{"compound": "orthorhombic Mg6Au5As", "space_group": "Immm", "method": "r²SCAN", "D(EF) [per eV per atom]": 0.32}
{"compound": "tetragonal SrFeNiAs2", "space_group": "I-4m2", "method": "r²SCAN", "D(EF) [per eV per atom]": 0.47}
{"compound": "orthorhombic HfV3B4", "space_group": "Pmm2", "method": "r²SCAN", "D(EF) [per eV per atom]": 0.29}
{"compound": "orthorhombic MgCoCu", "space_group": "Imma", "method": "r²SCAN", "D(EF) [per eV per atom]": 0.53}
{"compound": "orthorhombic Pd14AgSe", "space_group": "Amm2", "method": "r²SCAN", "D(EF) [per eV per atom]": 1.17}
{"compound": "monoclinic Ca2Rh2Sn3", "space_group": "C2/m", "method": "r²SCAN", "D(EF) [per eV per atom]": 0.45}
{"compound": "orthorhombic La2Pd8P", "space_group": "Amm2", "method": "r²SCAN", "D(EF) [per eV per atom]": 0.39}
{"compound": "orthorhombic Rh5Ir", "space_group": "Cmmm", "method": "r²SCAN", "D(EF) [per eV per atom]": 1.12}
{"compound": "orthorhombic ScMgZn3", "space_group": "Cmcm", "method": "r²SCAN", "D(EF) [per eV per atom]": 0.47}
{"compound": "orthorhombic Y3Ru2Sn7", "space_group": "Cmmm", "method": "r²SCAN", "D(EF) [per eV per atom]": 0.56}
{"compound": "tetragonal SrYMgIn", "space_group": "P4mm", "method": "r²SCAN", "D(EF) [per eV per atom]": 0.51}
{"compound": "monoclinic Sc6Pd2S", "space_group": "P2_1/c", "method": "r²SCAN", "D(EF) [per eV per atom]": 0.94}
{"compound": "Ir2ZrIn", "space_group": "Pmmm", "method": "r²SCAN", "D(EF) [per eV per atom]": 0.24}
{"compound": "cubic CaLa3S4", "space_group": "Pm-3m", "method": "r2SCAN+rVV10", "D(EF) [per eV per atom]": 0.42}
{"compound": "tetragonal Sr2AgAu3Ga4", "space_group": "P-4m2", "method": "r²SCAN", "D(EF) [per eV per atom]": 0.42}
{"compound": "cubic TaV2Ru", "space_group": "F-43m", "method": "r²SCAN", "D(EF) [per eV per atom]": 0.55}
{"compound": "tetragonal FeIr5In4", "space_group": "P4/mmm", "method": "r²SCAN", "D(EF) [per eV per atom]": 0.37}
{"compound": "cubic CuMn4InSe8", "space_group": "F-43m", "method": "r²SCAN", "D(EF) [per eV per atom]": 0.38}
{"compound": "WPd6Ag", "space_group": "P4/mmm", "method": "r²SCAN", "D(EF) [per eV per atom]": 0.33}
{"compound": "ZrCoRhIn", "space_group": "F-43m", "method": "r²SCAN", "D(EF) [per eV per atom]": 0.31}
{"compound": "DyCoSn2", "space_group": "P-1", "method": "r²SCAN", "D(EF) [per eV per atom]": 0.29}
{"compound": "rhombohedral Cu3MnCr8Se16", "space_group": "R3m", "method": "r²SCAN", "D(EF) [per eV per atom]": 0.34}
{"compound": "Y7SbS5", "space_group": "Cmcm", "method": "r²SCAN", "D(EF) [per eV per atom]": 0.57}
{"compound": "orthorhombic Ca3Ag8Zn3", "space_group": "Immm", "method": "r²SCAN", "D(EF) [per eV per atom]": 0.41}